Task: estimate the LDA result for In3Al5PAs7 in Pm.
Answer: calculated band gap 0.9 eV

Task: estimate the GGA-PBEsol result for Al1 Fe1 Mn14 in Amm2 (remark: doubtful).
Answer: volume 11 Å³/atom